Formula	Space group	Method	Formation energy per atom [eV per atom]
MnScAlS2Se2	P1	hybrid DFT (HSE06)	-1.35
ZrNiCuAl	#187	hybrid DFT (HSE06)	-0.50
HgZn$_{3}$Se$_{2}$Te$_{2}$	#156	N12	-0.38
Hf$_{4}$AsC$_{2}$S	#187	optB88-vdW	-1.27